Computed values

WS2 [P63/mmc], 2H polytype, in shear on (0001) along [1-100], other stresses relaxed by r2SCAN+rVV10 -> interatomic distance of the most elongated W-S neighbor pair at 5.2% applied shear strain 2.408 Å, interatomic distance of the most elongated W-S neighbor pair at 5.7% applied shear strain 2.408 Å, interatomic distance of the most elongated W-S neighbor pair at 6.1% applied shear strain 2.408 Å, interatomic distance of the most elongated W-S neighbor pair at 7% applied shear strain 2.407 Å